Computed values

* tetragonal manganese copper nitride (space group P-4m2, No. 115): optB88-vdW density of states within about 0.4 eV of the Fermi level 0.877 states/eV per atom, largest spin moment on one atom 2.395 μB; vs measured: Mn3CuN (tetragonal, P4/mmm): ordered moment 2.85 μB (for Mn, Mn I and II sites, approximate)
* tetragonal MnY2Zn3 (space group P4/mmm, No. 123): AM05 density of states within about 0.4 eV of the Fermi level 0.830 states/eV per atom, spin polarisation near the Fermi level -17.47 %, largest spin moment on one atom 3.398 μB
* orthorhombic Ta2Zr2SiGe (space group Imma, No. 74): HISS density of states within about 0.4 eV of the Fermi level 0.306 states/eV per atom, highest zone-centre vibration of the computed cell 360.1 cm⁻¹
* orthorhombic Co2LaAs2 (space group Fmmm, No. 69): WC density of states within about 0.4 eV of the Fermi level 0.723 states/eV per atom, spin polarisation near the Fermi level -13.48 %, largest spin moment on one atom 0.830 μB